Calculated properties

DD-RSH-CAM run on zinc-blende InP (space group F-43m), K on In's site (remark: a charge may not be stable; not converged with the cell's size) finished: (0/−) acceptor level above the valence band = 0.80 eV, (0/−) acceptor level below the conduction band = 0.65 eV, (−/2−) double acceptor level above the valence band = 1.00 eV, (−/2−) double acceptor level below the conduction band = 0.45 eV
HSE06 on r²SCAN geometries run on amorphous InGaZnO4 of low density (5.53 g/cm³), Ga atom (bonded to 4 O; 3.51 Å from the defect) at an O vacancy holding one H (charge -1; as H on metal; the missing O was bonded to 4 In; nearest metals In at 1.9 Å, In at 2.0 Å, In at 2.5 Å, In at 2.7 Å and Ga at 3.6 Å) (remark: such values missed their lab check; a learned potential made the glass; metals trap two of the electrons, and in HSE06 such forms are almost never as stable as charge +1; includes a lasting rearrangement of the glass) finished: ⁷¹Ga C_Q = -12.4 MHz
B2GP-PLYP-D3(BJ)//ωB97X-D3(BJ) run on the gas-phase dissociation HfMe4 → HfMe3 + CH3 (remark: not checked against measurements) finished: bond dissociation energy at 0 K = 3.50 eV
HSE06 ΔSCF on r²SCAN geometries run on amorphous Ga-Zn-O with Ga:Zn = 5:1, Ga atom (with a share of the trapped electrons; neighbours O at 1.85 and 1.92 Å; H at 1.63 Å; nearest metal Ga at 2.48 Å; 1.35 Å from the defect) at an O vacancy holding one H (charge -1; as H on metal; the missing O was bonded to 3 Ga; nearest metals Ga at 1.3 Å, Ga at 2.0 Å, Ga at 2.4 Å, Ga at 3.0 Å and Ga at 3.5 Å) (remark: not checked against measurements; a learned potential made the glass; metals trap two of the electrons, and in HSE06 such forms are almost never as stable as charge +1; without the cell's charged background, about 0.2 eV higher per unit of positive charge) finished: ΔEB(Ga 2p) with respect to the pristine-film Ga average = -0.74 eV
DFT (PBEsol) run on H solute at the fcc Cu Σ5 (001) twist grain boundary, 1 solute atom per 0.64 nm² (remark: only its sign in r2SCAN was checked against measurements) finished: Rice-Wang strengthening energy per solute atom (positive = strengthening, negative = embrittling), solute in its most stable site on either fracture surface = -0.48 eV
r²SCAN on r²SCAN+rVV10 geometries run on sp²-bonded a-BN, reaction B-N + H2 → B-H + H-N of one molecule with one B-N bond, for one 1.48 Å B–N bond chosen for its low-energy transition state, attacked B coordinated by 3 N, leaving N by 3 B, B–N–B angles 102° and 143° to that bond (remark: the same calculation in r2SCAN+rVV10 missed its lab check on reaction energies; the glass is a bond-switching model; other bonds change too) finished: net reaction energy E_rxn (reference: molecule in vacuum and empty glass matrix, negative values favorable) = -1.50 eV
DD-PBE0 + transition-state theory with r²SCAN prefactors run on V_O defect in amorphous Ga-Zn oxide, Ga/Zn = 2/1, 168-atom model no. 8 (remark: a learned potential made the glass; not checked against measurements; corrected for the glass's own relaxation) finished: Arrhenius activation energy of the defect diffusivity (q = +2, 100–400 °C) = 1.44 eV, base-10 logarithm of the diffusivity prefactor D0 in cm²/s in the +2 charge state, 100–400 °C = -2.4
r²SCAN ΔSCF on r²SCAN+rVV10 geometries run on clean (0001) surface of ruthenium, surface Ru atom (bonded to H and 9 Ru; level with the adsorbate-free surface's top heavy atom; one of 2 alike) beside the adsorbed product of the step RuCp2 → C10H9Ru* + H* (RuCp2 dissociates at a C-H bond of a ring), adsorption density 0.99 nm⁻² (remark: its lab check passed, but had no case like this; the product may have lower forms) finished: Fermi-referenced Ru 3d5/2 XPS binding energy calibrated to a single measured peak = 279.69 eV, Ru 3d5/2 core-level shift with respect to the substrate line = -0.30 eV, Ru 3d5/2 core-level shift excluding final-state screening, relative to the same line of the substrate = -0.23 eV, final-state contribution to the Ru 3d5/2 core-level shift relative to the substrate peak = -0.07 eV